Calculated properties

Within DFT-r2SCAN, the (101) surface of NiCu$_4$ [I4/mmm] (film 9.9 angstroms in thickness) is found to have an average distance from each atom to its closest neighbor of 2.452 Å, a film thickness t from the outermost nuclear positions of 9.259 Å and a shortest nearest-neighbor distance of 2.437 Å.